orthorhombic YbPd₃Pt₂ (space group Cmmm) by LAK (remark: doubtful: it includes the strain energy of another functional's geometry) -> mixing energy relative to YbPt₅ and YbPd₅ in the P6/mmm structure -35.50 meV atom⁻¹